Computed values

compound & case & method & remark & segregation energy from its most stable site in bulk Mo (negative if bound) [eV] \\
\hline
interstitial N at the asymmetric 52.2° grain boundary (3 -4 0)/(2 -11 10) (Σ75) in bcc Mo & site ranked 3 of 147 from the most stable by a learned potential, 0.67 solute atoms per nm² & PBEsol & not checked against measurements & -1.98 \\